According to EAM (force field), γ′-Cu3Al (+0.5% biaxial strain parallel to (010)) has a strain energy of 0.428 meV atom⁻¹ and a mean in-plane normal stress in the tension-positive convention of 1.118 GPa. According to MACE-MPA-0 (machine-learned potential), orthorhombic LaScO3 (Pnma) (+1.2% biaxial strain parallel to (001)) has a strain energy of 2.974 meV atom⁻¹ and a mean in-plane normal stress in the tension-positive convention of 2.896 GPa. According to PET-MAD-S 1.6 (machine-learned potential), ordered Cd0.5Mg0.5Te (P3m1) (+0.8% biaxial strain parallel to (0001)) has a strain energy of 0.946 meV atom⁻¹ and a mean in-plane normal stress in the tension-positive convention of 0.537 GPa. According to DFT (PBE), GeSi3 (P3m1) (+2% biaxial strain in the (10-10) plane) has a strain energy of 9.891 meV atom⁻¹ and a mean in-plane normal stress in the tension-positive convention of 3.609 GPa. According to DFT (PBE), LiNbO3-type MgSnO3 (uniaxially strained by -1% along [0001]) has a strain energy of 0.647 meV atom⁻¹ and a σ_uniaxial (tensile > 0) of -1.988 GPa. At the Tersoff (force field) level, SiGe (Cm) (+1.6% biaxial strain in the (010) plane) shows a strain energy of 6.215 meV atom⁻¹ and a mean in-plane normal stress in the tension-positive convention of 2.842 GPa. At the PET-OMat-S (machine-learned potential) level, ordered In0.5Ga0.5P (P3m1) (+1.6% (0001) biaxial strain, out-of-plane dimension fixed) shows a strain energy of 5.867 meV atom⁻¹ and a mean in-plane normal stress in the tension-positive convention of 2.377 GPa. According to DFT-LDA, Pb4Sn3Se7 (R-3m) (+2% (0001) biaxial strain, out-of-plane dimension fixed) has a strain energy of 8.061 meV atom⁻¹ and a mean in-plane normal stress in the tension-positive convention of 2.371 GPa. At the EAM (force field) level, AlW2Mo3 (Pm) (-1% biaxial strain parallel to (100)) shows a strain energy of 3.950 meV atom⁻¹ and a mean in-plane normal stress in the tension-positive convention of -3.898 GPa. According to rigid-ion Morse (force field), ordered Mg0.6Zn0.4O (C2/m) (uniaxially strained by +1.5% along [001]) has a strain energy of 1.832 meV atom⁻¹ and a σ_uniaxial (tensile > 0) of 4.214 GPa. At the DFT (PBE) level, Hf2ZrTiO8 (Cmm2) (-3% uniaxial strain along [100]) (remark: doubtful) shows a strain energy of 13.38 meV atom⁻¹. At the MACE-MPA-0 (machine-learned potential) level, TiSiO4 (P2) (+3% biaxial strain in the (100) plane) shows a strain energy of 4.284 meV atom⁻¹ and a mean in-plane normal stress in the tension-positive convention of 1.363 GPa.